crystal	space group	case	method	result
B1 Re2 Ta1	Cmcm, #63	-	r2SCAN	formation energy -0.47 eV per atom
LaRhSn	P-62m	-	r2SCAN	density 8.66 g/cm³; energy above competing phases -58 meV/atom; cohesive energy 5.13 eV/atom; states at Fermi level 0.82 per eV per atom
Cu2 Dy3 Ga3	Cmcm, #63	(0 1 0)-oriented surface	r2SCAN	surface energy 1.02 J/m²
Al1 B2 Bi1 O6	R-3, #148	-	r2SCAN	magnetic moment 0.00 μB per atom